Computed values

When the (11-20) surface of IrCo7 [R-3m] (6.3 Å film) is calculated with GGA-PBEsol, the surface energy is 2.77 J/m2. We ran rev-vdW-DF2 on the (110) surface of W2MoGe2Si4 [I4mm] (6.9 Å film) (remark: doubtful: it includes the strain energy of another functional's geometry) and found that its surface energy is 2.26 J/m2. We ran GGA-PBEsol on the (110) surface of LiNbIrAl [F-43m] (6.5 Å film) and found that its surface energy is 2.38 J/m2. We ran PET-OMAD-S (machine-learned potential) on the (1 1 0) facet of tetragonal ordered InAs<sub>0.5</sub>Sb<sub>0.5</sub> [I-42d] (13.4 Å film) and found that its surface energy is 0.46 J/m2. When the (110) surface of W6Ag [C2/m] (8.1 Å film) is calculated with optB88-vdW (remark: doubtful: it includes the strain energy of another functional's geometry), the surface energy is 3.42 J/m2. We ran PET-MAD-S 1.6 (machine-learned potential) on the (0 1 0) facet of monoclinic LiSbS [P2<sub>1</sub>/m] (19.6 Å film) (remark: doubtful: the cells may differ in a second way, such as a distortion that only some of them made, so their differences needn't come from the stated change) and found that its surface energy is 0.37 J/m2. We ran EAM (force field) on the (0 0 1) facet of monoclinic PdAuCu<sub>3</sub> [C2/c] (4.3 Å film) and found that its surface energy is 1.40 J/m2. We ran MACE-MPA-0 (machine-learned potential) on the (10-11) facet of rhombohedral InGeBr<sub>3</sub> [R-3] (12.2 Å film) and found that its surface energy is 0.11 J/m2. When the (1 0 0) facet of tetragonal CoNbGe<sub>2</sub> [P4/nmm] (5.5 Å film) is calculated with r2SCAN meta-GGA, the surface energy is 2.03 J/m2. We ran GGA-PBEsol on the (100) surface of Ag7Al [I4/mmm] (4.0 Å film) and found that its surface energy is 1.16 J/m2. When the (1 0 0) facet of orthorhombic ordered In<sub>0.6</sub>Ga<sub>0.4</sub>As<sub>0.6</sub>Sb<sub>0.4</sub> [Imm2] (4.3 Å film) is calculated with GGA-PBEsol, the surface energy is 0.42 J/m2. When the (110) surface of MgMo4Ir5 [P4/mmm] (7.8 Å film) is calculated with r2SCAN meta-GGA, the surface energy is 3.07 J/m2. We ran HSE06 hybrid DFT on the (1 1 0) facet of AuCd-type MoPt (4.6 Å film) (remark: doubtful: it includes the strain energy of another functional's geometry) and found that its surface energy is 2.75 J/m2. When the (1 0 0) facet of tetragonal SrAuAs [I4<sub>1</sub>md] (8.8 Å film) is calculated with r2SCAN meta-GGA, the surface energy is 0.86 J/m2. We ran PBEsol+D3(BJ) on the (0001) facet of hexagonal Li<sub>3</sub>As (lithium arsenide) [P6<sub>3</sub>/mmc] (15.6 Å film) and found that its surface energy is 0.89 J/m2. When the (1 0 0) facet of tetragonal ordered In<sub>0.2</sub>Ga<sub>0.8</sub>P [I-4m2] (3.9 Å film) is calculated with r2SCAN meta-GGA, the surface energy is 0.68 J/m2. We ran rev-vdW-DF2 on the (10-11) facet of hcp aluminum [P6<sub>3</sub>/mmc] (6.5 Å film) (remark: doubtful: it includes the strain energy of another functional's geometry) and found that its surface energy is 0.95 J/m2. In experiments on Al (Fm-3m), the mean surface energy is 1.1 J/m² (300 K, approximate). When the (1 0 0) facet of orthorhombic Ca<sub>2</sub>Pt<sub>2</sub>Ge [Fdd2] (4.9 Å film) is calculated with HSE06 hybrid DFT (remark: doubtful: it includes the strain energy of another functional's geometry), the surface energy is 1.18 J/m2. We ran HSE06 hybrid DFT on the (1 0 0) facet of tetragonal Cr<sub>4</sub>Ru [I4/m] (9.6 Å film) (remark: doubtful: it includes the strain energy of another functional's geometry) and found that its surface energy is 3.25 J/m2. We ran r2SCAN-L on the (1 1 0) facet of tetragonal ordered Mg<sub>0.5</sub>Zn<sub>0.5</sub>Sc [P4mm] (11.1 Å film) (remark: doubtful: it includes the strain energy of another functional's geometry) and found that its surface energy is 1.07 J/m2. We ran PET-MAD-S 1.6+D3(BJ) (machine-learned potential) on the (1 1 0) facet of cubic TaOsSb [F-43m] (10.9 Å film) and found that its surface energy is 2.49 J/m2. When the (11-20) facet of hexagonal BaNi<sub>2</sub>Si [P6<sub>3</sub>/mmc] (10.0 Å film) is calculated with OFR2 (remark: doubtful: it includes the strain energy of another functional's geometry), the surface energy is 1.09 J/m2. When the (1 0 0) facet of tetragonal Cs<sub>2</sub>MnF<sub>2</sub>Cl<sub>4</sub> [I4/mmm] (6.9 Å film) is calculated with r2SCAN meta-GGA, the surface energy is 0.11 J/m2. When the (10-10) facet of hexagonal Na<sub>3</sub>Ba<sub>3</sub>As<sub>2</sub>Bi [P-62m] (7.1 Å film) is calculated with PET-OMat-S (machine-learned potential), the surface energy is 0.44 J/m2.